DFT results

TaN (P-62m) (+3% uniaxial strain along [1-100], other dimensions held) was studied in GGA-PBEsol (remark: doubtful: the average over energy may be far from the value at the Fermi level itself, and can even change the other way), where its density of states within about 0.2 eV of the Fermi energy equals 0.106 states/eV per atom.
PdNi2Si2 (#139) was studied in rMGGAC, where its density of states within about 0.2 eV of the Fermi energy equals 0.617 states/eV per atom.
Gd2BiO2 (#139) (+1% isotropic strain within the (001) plane) was studied in HSE, where its density of states within about 0.2 eV of the Fermi energy equals 0.109 states/eV per atom, its spin polarisation in the vicinity of the Fermi level equals -1.70 %, its max. atomic spin moment m_s equals 6.935 μB, its strain-induced change in total energy equals 2.357 meV/atom and its mean in-plane stress σ_∥ (positive = tensile) equals 1.748 GPa.
Within TM, purple gold (AuAl2) (under uniaxial strain of +2% in the [110] direction, other dimensions fixed) is found to have a density of states within about 0.2 eV of the Fermi energy of 0.306 states/eV per atom, an average v_F of 10.74 10⁵ m/s, a strain-induced change in total energy of 3.424 meV/atom and a uniaxial stress (+ tensile, − compressive) of 3.163 GPa.
ScPtAuCu (#47) was studied in r²SCAN, where its density of states within about 0.2 eV of the Fermi energy equals 0.656 states/eV per atom and its average v_F equals 3.995 10⁵ m/s.
MgSrCaFeO6 (#216) was studied in GGA-PBEsol, where its density of states within about 0.2 eV of the Fermi energy equals 0.325 states/eV per atom, its spin polarisation in the vicinity of the Fermi level equals -89.87 % and its max. atomic spin moment m_s equals 2.195 μB.
MoNbCo2Si4 (P-4m2) was studied in SCAN+rVV10, where its density of states within about 0.2 eV of the Fermi energy equals 0.829 states/eV per atom.
Within r²SCAN, Ti3Ag3Pd2 (#166) is found to have a density of states within about 0.2 eV of the Fermi energy of 0.969 states/eV per atom, a spin polarisation in the vicinity of the Fermi level of 21.35 % and a max. atomic spin moment m_s of 0.693 μB.
Within HSE12s, Pd3IrGe4 (#12) (lattice fixed to that of Co3IrGe4) is found to have a density of states within about 0.2 eV of the Fermi energy of 0.248 states/eV per atom.
Within HSEsol, Ta5WRu4 (#123) is found to have a density of states within about 0.2 eV of the Fermi energy of 0.721 states/eV per atom.
Cu3AsS3Se (#8) (-0.75% isotropic strain within the (010) plane) was studied in r²SCAN, where its density of states within about 0.2 eV of the Fermi energy equals 0.103 states/eV per atom, its strain-induced change in total energy equals 1.105 meV/atom and its mean in-plane stress σ_∥ (positive = tensile) equals -1.076 GPa.
LaNiSnGe2 (#107) was studied in GGA-PBEsol, where its density of states within about 0.2 eV of the Fermi energy equals 0.274 states/eV per atom.
ZrNiGe4 (#123) (+1% isotropic strain within the (001) plane) was studied in r²SCAN, where its density of states within about 0.2 eV of the Fermi energy equals 0.426 states/eV per atom, its strain-induced change in total energy equals 1.447 meV/atom and its mean in-plane stress σ_∥ (positive = tensile) equals 1.425 GPa.
Within r²SCAN, Ru4CoNi3 (#44) (pressurized to 10 GPa) is found to have a density of states within about 0.2 eV of the Fermi energy of 0.988 states/eV per atom, a spin polarisation in the vicinity of the Fermi level of 6.02 % and a max. atomic spin moment m_s of 1.675 μB.
Pt3S2Se2Te2 (#156) was studied in r²SCAN+rVV10 (remark: doubtful: the k-mesh, or the interpolation on it, may be too coarse), where its density of states within about 0.2 eV of the Fermi energy equals 0.208 states/eV per atom.
NiZrGeAs (#129) was studied in r²SCAN-L, where its density of states within about 0.2 eV of the Fermi energy equals 0.673 states/eV per atom, its spin polarisation in the vicinity of the Fermi level equals -38.76 % and its max. atomic spin moment m_s equals 0.206 μB.
Hf2Si (#140) was studied in HSE, where its density of states within about 0.2 eV of the Fermi energy equals 0.261 states/eV per atom, its isotropic shear modulus μ (Hill approximation) equals 109.7 GPa, its isotropic Young's modulus in the Voigt–Reuss–Hill (VRH) scheme equals 263.8 GPa, its c11 equals 279.8 GPa, its c12 equals 85.50 GPa and its c13 equals 78.12 GPa.
Within HSE, Rh4NiCu5 (#156) (-1% isotropic strain within the (0001) plane) is found to have a density of states within about 0.2 eV of the Fermi energy of 0.415 states/eV per atom, a spin polarisation in the vicinity of the Fermi level of -9.68 % and a max. atomic spin moment m_s of 1.168 μB.
Within HSE, Zr2MoSiC4 (P3m1) is found to have a density of states within about 0.2 eV of the Fermi energy of 0.254 states/eV per atom.
Within optB86b-vdW, TaSiGe (P3112) (-2.4% uniaxial strain along [0001]) is found to have a density of states within about 0.2 eV of the Fermi energy of 0.333 states/eV per atom.
Within BLYP, Ag4CuNiSn2 (#6) (uniaxial strain ε = +1% along [100]) (remark: doubtful: it relaxed to a cell whose proportions differ from the given one's by over 8%) is found to have a density of states within about 0.2 eV of the Fermi energy of 0.394 states/eV per atom, a strain-induced change in total energy of 0.243 meV/atom and a uniaxial stress (+ tensile, − compressive) of 0.315 GPa.
Hf3AlAs (#63) was studied in mBEEF, where its density of states within about 0.2 eV of the Fermi energy equals 0.609 states/eV per atom.
Within GGA-PBEsol, TaNbCo5Ni (P4/mmm) is found to have a density of states within about 0.2 eV of the Fermi energy of 0.997 states/eV per atom.
Within LAK, Zr2Ti4GeAs2 (#38) (pressurized to 1.5 GPa) is found to have a density of states within about 0.2 eV of the Fermi energy of 0.400 states/eV per atom.